formula & symmetry & case & method & remark & result \\
\hline
IrAl (CsCl prototype), Σ5 (310)[001] symmetric tilt GB, Ti on Ir site & - & replacing Ir at the most compressed boundary site, coverage of one solute atom per 0.85 nm² & DFT (r2SCAN) & not checked against measurements & segregation energy from a substitutional site in bulk IrAl (negative if bound) 0.10 eV \\
Ru(0001) (clean surface) & - & reaction HfCp(NMe2)3 → Hf(C5H5)(NMe2)2* + NMe2* (HfCp(NMe2)3 = (cyclopentadienyl)tris(dimethylamido)hafnium) at a full inhibitor layer of butanethiol (bound by BuSH → C4H9S* + ½ H2; 5.7 per nm²), less one molecule per cell,, at a gas pressure of 10 Pa, in a 1.57 nm² simulation cell & transition-state theory on r2SCAN+rVV10 & not checked against measurements; from a constrained structure, not a true saddle; with estimated vibrations & log10 of the prefactor of the reaction from the adsorbed state in s⁻¹ (250 °C) 8.4; log10 of the rate constant of the reaction from the adsorbed state in s⁻¹ (250 °C) -41.7 \\
Ga DB backed by three As atoms near the GaAs(110)/HfO$_2$ interface & - & 1.0 Å into the GaAs from interface 1, the upper (110) face of GaAs against HfO2, total charge 0, reaction: Ga• + H2 → Ga-H + H & HISS & one path at one site in one model; the H2 is bound to the site; the released atom ends up bonded, not free; an end point may not be fully relaxed; the products have a lower arrangement; not checked against measurements & energy of the final state relative to the neutral dangling bond alone and H2 in the gas 0.70 eV \\
bixbyite Y$_2$O$_3$ & - & $\mathrm{Si_{Y}}$-$\mathrm{Al_{Y}}$, charge -1, C1 symmetry, local vibrational mode: the highest of 5 found about its light atoms & PBEsol at r2SCAN's lattice & its lab check passed, but had no case like this; the structure may be metastable in r2SCAN & harmonic wavenumber 676 cm-1 \\
a-InGaZnO (In:Ga:Zn = 4:1:1) & - & O atom (bonded to 2 Ga and 1 Zn; 3.52 Å from the defect) at interstitial H (charge +1; as a hydroxyl; nearest metals In at 2.7 Å, In at 2.8 Å, In at 2.9 Å, In at 3.0 Å and In at 3.1 Å) & LAK on r2SCAN geometries & such values missed their lab check; a learned potential made the glass; includes a lasting rearrangement of the glass & quadrupole coupling C_Q of ¹⁷O 4.91 MHz \\
H2O adsorbed on dried amorphous SiO2, with strained, exposed Si and 1.4 free OH per nm² & - & coverage 0.69 per nm², intact & rev-vdW-DF2//r2SCAN+rVV10 & the same calculation in r2SCAN+rVV10 missed its lab check; one small patch, and a learned potential made the glass; the surface is metastable, as it has a lower form; at best metastable, as a reacted form is lower in r2SCAN+rVV10 & adsorption energy (negative if bound) -0.97 eV \\
phosphosilicate glass with one P to eight Si (modelled as Si32P4O74) & - & reaction Si-O + NH3 → Si-NH2 + H-O of one molecule with one Si-O bond, at one 1.65 Å bond picked for a low transition state, with the attacked Si bonded to 4 O, and the leaving O to 1 P and 1 Si at an angle of 153° to the bond, before the molecule comes & r2SCAN+rVV10 & the glass is a bond-switching model & Bader charge of the attacked Si 3.27 e; Bader charge of the leaving O -1.61 e \\
scission of surface-bound CH$_2$CHC(O)CHCCHC into surface-bound CH$_2$CHCO and CHCCHC on Rh(111) & - & - & rev-vdW-DF2 & this method missed its lab check & activation barrier from the adsorbed reactant 1.06 eV \\
V_O with H and F added, near the amorphous SiO$_2$/amorphous InGaZnO$_4$ interface & - & d$_{int}$ = 5.6 Å (in a-SiO$_2$, from interface #1) & HISS & one site in one model; not checked against measurements & binding energy (positive if bound) relative to a free H atom and a free F atom (charge +2 before and after) 8.04 eV; binding energy (positive if bound) relative to a free H atom and a free F atom (charge 0 before and after) 7.78 eV; binding energy (positive if bound) relative to a free H atom and a free F atom (Fermi level at the VBM of amorphous InGaZnO4) 8.04 eV; binding energy (positive if bound) relative to a free H atom and a free F atom (Fermi level at mid-gap of amorphous InGaZnO4) 8.04 eV; binding energy (positive if bound) relative to a free H atom and a free F atom (Fermi level at the CBM of amorphous InGaZnO4) 8.04 eV \\
hydroxylated monoclinic HfO$_2$(-111) with 2.3 terminal and 2.3 bridging OH per nm², after adsorption of 1.5 HCl per nm² & - & surface area of 1.31 nm² per cell & r2SCAN+rVV10 & - & highest occupied level of the slab (relative to vacuum) -7.17 eV; lowest unoccupied level of the slab (relative to vacuum) -2.47 eV \\
polar orthorhombic (Pca21) Hf0.5Zr0.5O2 with Gd on 6.25% of the cation sites, Si on 3.12% of the cation sites and compensating vacancies on 1.56% of the O sites & - & stress-free, one quasi-random Zr15Hf14Gd2SiO63 cell, uniform polarization reversal through the tetragonal structure & r2SCAN+rVV10 & this method missed its lab check; real films switch at far lower fields & intrinsic coercive field from the path's steepest slope (forward) 8.3 MV/cm; intrinsic coercive field from the path's steepest slope (backward) 5.1 MV/cm \\
gas-phase ion-pair formation e⁻ + B(vinyl) → B⁺ + C2H3⁻ + e⁻ & - & - & B2GP-PLYP-D3(BJ)//ωB97X-D3(BJ) & not checked against measurements & thermochemical threshold energy at 0 K 12.07 eV \\
a-InGaZnO (In:Ga:Zn = 3:1:1) & - & O atom (of a hydroxyl; neighbours Ga at 2.04 Å (which has 5 O), In at 2.28 Å (5 O), In at 2.34 Å (6 O); H at 0.979 Å; 0.98 Å from the defect) at interstitial H (charge +1; as a hydroxyl; nearest metals Ga at 2.5 Å, Zn at 2.6 Å, In at 2.7 Å, In at 2.9 Å and In at 3.1 Å) & DFT (r2SCAN) & such values missed their lab check; a learned potential made the glass & quadrupole coupling C_Q of ¹⁷O -5.66 MHz; field-gradient asymmetry η 0.63 \\
the first transition state in the aqueous cleavage of the Si-O bond of Si(OH)3-OH by HF & - & 2 further explicit waters, etchant at 1 mol/L, associative path; at this point: Si-F forms and 2 H transfers & B3LYP-D4/C-PCM & - & Si-O distance (bond to the leaving group) 1.672 Å; magnitude of the imaginary frequency 190 cm-1; Si-F distance (forming bond) 2.116 Å; angle between the forming bond and the bond to the leaving group 82 degrees \\
the gas-phase dissociative ionization e⁻ + PhSH → C6H5S (SMILES [S]c1ccccc1) + H⁺ + 2 e⁻ & - & parent molecule: benzenethiol & ωB97M-V//ωB97X-D3(BJ) & not checked against measurements & thermochemical threshold energy at 0 K 16.83 eV \\
amorphous In-Ga-Zn oxide (In:Ga:Zn = 2:1:2) & - & O atom (bonded to 4 In at 2.14 to 2.28 Å), defect-free, quenched sample 4 & HSE06 on r2SCAN geometries & such values missed their lab check; a learned potential made the glass & quadrupole coupling C_Q of ¹⁷O -2.11 MHz \\
orthorhombic Al$_3$Ni & Pnma & off-center Cl on the Ni site & RPBE & not checked against measurements & formation energy relative to that of Cl's most stable site (extreme Al-rich limit, where a native defect costs no energy) 0.00 eV; formation energy relative to that of Cl's most stable site (extreme Ni-rich limit, where a native defect costs no energy) 1.63 eV; formation energy relative to that of Cl's most stable site (chemical potentials midway between their two extremes) 0.50 eV \\
gas-phase reaction AlCl2(NHMe) → AlHCl2 + HN=CH2 & - & - & transition-state theory on ωB97M-V//PBE0-D3(BJ) & not checked against measurements; the saddle lies below the separated products & log10 of the high-pressure rate constant in s⁻¹ (200 °C) -6.2; log10 of the high-pressure rate constant in s⁻¹ (300 °C) -2.8; log10 of the high-pressure rate constant in s⁻¹ (400 °C) -0.5 \\
[Ti(NH$_2$O)(OH)(H$_2$O)$_4$]2+ cation in aqueous media & - & pentagonal bipyramidal, singlet, ligand bound by 1 O on N and 1 amine N; ligand, in any protonation state: hydroxylamine & ωB97M-V/SMD//B3LYP-D4 with 12 explicit outer waters & - & total intrinsic atomic orbital charge on the outer waters 0.66 e \\
monoclinic HfZrO$_4$ & Pc & $\mathrm{H_{i}}$-$\mathrm{V_{O}}$, polar orthorhombic phase, Hf and Zr in alternate (001) planes, charge -2, spin 1/2, on the O site with 1 Hf and 2 Zr at a mean 2.11 Å, about C1 symmetry, nucleus: Hf with 1 H at 2.02 Å and 6 O at 2.03 to 2.19 Å, 3.7 Å from the atom with the most spin & PBEsol on HSE06 geometries & - & net spin on the atom (in its Voronoi cell) 0.015 electrons \\
cubic AlSb & F-43m & $\mathrm{Ge_{Sb}}$ & HSE06 + a hydrogenic model with r2SCAN's band mass & spin-orbit coupling matters here, and is left out; not checked against measurements & transition level above valence band (0/-1) 0.06 eV; transition level below conduction band (0/-1) 1.70 eV \\
Si(111):H with one H on every top-layer Si atom, after uptake of 3.5 HCl per nm² & - & surface area of 1.15 nm² per cell & HSE06//r2SCAN+rVV10 & a rebuilt layer, which a real surface needn't reach; r2SCAN+rVV10 missed its lab check on level shifts & shift of the vacuum level from the unmodified surface (against the potential deep in the slab) 0.49 eV \\
Si-terminated HfSi(210) (lattice parameters b < c < a) covered with atomic oxygen & - & in-plane cell area 1.07 nm² & harmonic free energies on RPBE//rev-vdW-DF2 & not checked against measurements; rough, and ignores reactions; a lower bound, as no denser layer was counted & equilibrium coverage (200 °C, under 10 Pa of O2) 15.0 per nm²; equilibrium coverage (300 °C, under 10 Pa of O2) 15.0 per nm²; equilibrium coverage (400 °C, under 10 Pa of O2) 15.0 per nm² \\
clean Ru(0001) compared with amorphous Al$_2$O$_3$ with an OH density of 7.2 nm⁻² & - & initial uptake of bis(ethylcyclopentadienyl)ruthenium after the inhibitor bis(dimethylamino)dimethylsilane (100 Pa; a full layer wherever it stays), gas-phase precursor at a pressure of 10 Pa & transition-state theory on r2SCAN+rVV10 (no better than guessing on published processes) & this method missed its lab check on sticking probabilities; first steps on ideal surfaces, not a film's selectivity; one patch of a glass that a learned potential made; the slab has a lower form; this approach missed its lab check on selectivity; uptake on Ru(0001) is rough & log10 of the uptake rate on Ru(0001) over that on Al2O3 (150 °C) 34.8 \\
amorphous InGaZnO4 of low density (5.24 g/cm³) & - & Zn atom (neighbours O at 1.84, 1.90 and 1.96 Å; nearest metal In at 2.83 Å; 2.94 Å from the defect) at an O vacancy (charge +2; the missing O was bonded to 1 In, 1 Ga and 1 Zn; nearest metals In at 2.6 Å, Zn at 2.9 Å and Zn at 3.4 Å) & LAK on r2SCAN geometries & such values missed their lab check; a learned potential made the glass; includes a lasting rearrangement of the glass & quadrupole coupling C_Q of ⁶⁷Zn 49.5 MHz; field-gradient asymmetry η 0.54 \\
δ-ZnCl$_2$(100) surface & - & reaction Zn* + NMe3(g) → Zn(NMe3)* at a top Zn atom (originally bonded to 4 Cl), surface area of 1.82 nm² per cell & rev-vdW-DF2//r2SCAN+rVV10 & not checked against measurements & reaction energy of the ligand's uptake -0.82 eV \\
Br-transfer step from adsorbed Al(CH$_3$)Br$_2$ to the Mo(321) surface, Al(CH$_3$)Br$_2$* → Al(CH$_3$)Br* + Br* & - & - & harmonic transition-state theory on rev-vdW-DF2 & this method missed its lab check on barriers; no saddle, as the path falls straight to the products; a reactant or product has no intact minimum; further bonds break past the saddle & log10 of the backward rate constant in s⁻¹ (300 °C, per site at unit coverages) 7.7 \\
gaseous BMe2(OEt) & - & name: ethoxydimethylborane & ωB97M-V without VV10//ωB97X-D3(BJ) & - & dipole moment 1.36 D \\
Al(C$_2$H$_5$)$_2$I(ads) → Al(C$_2$H$_5$)I(ads) + C$_2$H$_5$(ads) on mixed-terminated (Al/Sc) Al$_3$Sc(111) & - & - & rev-vdW-DF2 & this method missed its lab check; an adsorbate has partly split & activation barrier from the adsorbed reactant 0.69 eV \\
gas-phase reaction YCp3(OH2) → YCp3 + H2O & - & - & a collision-limit estimate on CCSD(T)//PBE0-D3(BJ) & not checked against measurements & log10 of an upper bound on the high-pressure rate constant in s⁻¹ (200 °C) 10.6; log10 of an upper bound on the high-pressure rate constant in s⁻¹ (300 °C) 11.5; log10 of an upper bound on the high-pressure rate constant in s⁻¹ (400 °C) 12.1 \\
a free-standing (101) film of 6 cation layers cut from tetragonal (P42/nmc) HfO2 & - & indexed on a 3.6 × 3.6 × 5.2 Å cell, bare, doped with 1 Mg for Hf and 1 O vacancy per 45 Å² cell, dopants in the outermost cation layer & PBEsol on r2SCAN+rVV10 geometries & the same calculation in r2SCAN+rVV10 missed its lab check; includes the doped film's leaving its phase; includes the doped film's leaving its phase with the dopants in the middle & segregation energy from the film's middle (negative if favorable) -0.818 eV per Mg \\
a-InGaZnO (In:Ga:Zn = 5:1:3) & - & O atom (of a hydroxyl; neighbours In at 2.16 Å (which has 6 O), In at 2.17 Å (6 O), In at 2.38 Å (5 O); H at 1.003 Å; 1.0 Å from the defect) at interstitial H (charge +1; as a hydroxyl; nearest metals Zn at 2.4 Å, In at 2.7 Å, In at 2.9 Å, In at 2.9 Å and In at 2.9 Å) & LAK on r2SCAN geometries & such values missed their lab check; a learned potential made the glass; includes a lasting rearrangement of the glass & quadrupole coupling C_Q of ¹⁷O -4.61 MHz; field-gradient asymmetry η 0.68 \\